{"compound": "Ti2TaSb", "space_group": "P4/mmm", "method": "r2SCAN", "density of states within about 0.2 eV of the Fermi level [states/eV per atom]": 0.718, "mean Fermi velocity [10⁵ m/s]": 3.467}